Simulation summary

harmonic transition-state theory on RPBE//rev-vdW-DF2 predicts that the reaction CCCHCHCCC* → CCHCHCC* + C2* on Ru(0001) (remark: the barrier may be too low, as DFT didn't follow the whole path) has a 200 °C forward rate constant, log10(k/s⁻¹) of 2.4, a 300 °C forward rate constant, log10(k/s⁻¹) of 4.3, a 400 °C forward rate constant, log10(k/s⁻¹) of 5.6 and a log10 of the reverse rate coefficient in s⁻¹ per surface site at 300 °C, for unit coverages of the reacting species of 3.4.